Computed values

At the r2SCAN+rVV10 level, an O atom (bonded to 2 C) of gaseous 1-methoxy-2-methyl-2-propanol (Hmmp) (free molecule) shows a shortest O-C bond distance of 1.41 Å and a longest O–C bond of 1.42 Å.